First-principles data

crystal & case & theory & remark & result \\
\hline
β-Si$_{3}$N$_{4}$(10-10) with NH$_{2}$ and NH coverages of 4.5 and 4.5 nm⁻² & etch step (*N)SiF3 + HF(g) + HF(g) → *NH + HF(g) + SiF4(g) (HF breaking the last Si-N back bond, with a second HF as the proton's relay; once the site has reacted with 2 HF; the site also has a dative bond to *NH2), A$_{cell}$ = 1.32 nm² & RPBE//r2SCAN+rVV10 & not checked against measurements & reaction energy (from the separated reactants to the separated products) -1.05 eV \\
elementary step N$_{2}$H$_{4}$(ad) → NH$_{2}$NH(ad) + H(ad) on acac-modified Ru(10-15) (ligand density 1.8 nm⁻²) & 1.69 nm² cell, acac: acetylacetonate & RPBE//rev-vdW-DF2 & not checked against measurements & reaction energy (each species adsorbed separately) -0.01 eV \\
uncovered (110) surface of SnO$_{2}$ in the rutile structure & ligand transfer O* + BF3 → O-BF2* + F*, which hands F to a top Sn atom (originally bonded to 5 O), 1.29 nm² slab cell & RPBE//r2SCAN+rVV10 & not checked against measurements; sensitive to the slab's thickness & reaction energy (from the separated reactants to the product, at the best site found) -0.73 eV \\
otherwise H-covered Ge(001)-2×1 & reaction PHC(CH3)3* → PH2* + CH2C(CH3)2(g) (β-hydride elimination; the group's β H atom goes to the P atom that bore the alkyl) at the two atoms of one dimer (Ge-PHC(CH3)3 and Ge-H), 2.56 nm² cell & RPBE//r2SCAN+rVV10 & not checked against measurements & reaction energy (to the separated products) 0.26 eV; reaction energy (to the adsorbed products, before desorption) 0.51 eV; desorption energy of the gaseous product -0.24 eV \\
splitting of chemisorbed SiHI$_{2}$ into adsorbed SiHI and an iodine adatom on Si-terminated Mo$_{5}$Si$_{3}$(110) & - & rev-vdW-DF2 & not checked against measurements & reaction energy (each species adsorbed separately) -0.58 eV \\
the reaction Al(N(CH3)2)F2* → AlF2* + N(CH3)2* on Al-terminated NiAl(100) & - & r2SCAN+rVV10//rev-vdW-DF2 & this method puts whole depositions too far uphill & reaction energy (each species adsorbed separately) 0.32 eV \\
bond-breaking step N$_{2}$H$_{4}$* → NH$_{2}$NH* + hydrogen adatom on rhodium (111) with a preadsorbed PF$_{3}$ density of 3.0 nm⁻² & slab cell with a surface area of 1.01 nm² & optB88-vdW//rev-vdW-DF2 & not checked against measurements & reaction energy (each species adsorbed separately) -0.19 eV \\
a-GeSe & reaction Ge-Ge + HF → Ge-F + H-Ge of one molecule with one Ge-Ge bond, reaction at one typical bond 2.53 Å long, with 2 Se and 2 Ge around the attacked germanium and 2 Se and 2 Ge around the outgoing one, whose remaining bonds lie 95°, 108° and 139° from the reacting bond & r2SCAN on r2SCAN+rVV10 geometries & the same calculation in r2SCAN+rVV10 missed its lab check on reaction energies; a learned potential made the glass; other bonds change too & reaction energy (from the free gas and the empty glass, negative if favourable) 0.44 eV \\
the reaction SiC(CH3)(NCH3)2* → Me-amd* + Si* on Ni/Si-terminated NiSi(010) (axes b < a < c) & Me-amd: N,N'-dimethylacetamidinate & rev-vdW-DF2 & not checked against measurements; the surface itself rearranges; a pose that displaces a surface atom is lower & reaction energy (each species adsorbed separately) -1.08 eV \\
the reaction SiI4* → SiI3* + I* on Si/Ti-terminated Ti5Si3(0001) & - & RPBE//rev-vdW-DF2 & not checked against measurements; the program warned about an electronic state & reaction energy (each species adsorbed separately) -3.02 eV \\
elementary step Pt(CO)* + * → Pt* + CO* on Pt(111) & - & rev-vdW-DF2 & this method puts whole depositions too far uphill & reaction energy (each species adsorbed separately) 0.27 eV \\
the reaction SiHCl3* → SiHCl2* + Cl* on Si-terminated C54-TiSi2(111) precovered with 4.4 CH3CH(CH3)O per nm² & 1.36 nm² cell & r2SCAN+rVV10//rev-vdW-DF2 & not checked against measurements; the surface itself rearranges; the layer rearranges into a lower form than its reference; the layer rearranges into a higher form than its reference, and a lower one may exist; an adsorbed state may be short-lived; the layer has a lower arrangement that the search missed; the search may have missed a lower arrangement of the layer & reaction energy (each species adsorbed separately) 0.83 eV \\